DFT results

Ge6 Lu4 Zn5 in No. 36 by r2SCAN → mean Bader charge on lutetium atoms 1.63 e, mean Bader charge on zinc atoms 0.12 e, mean Bader charge on germanium atoms -1.19 e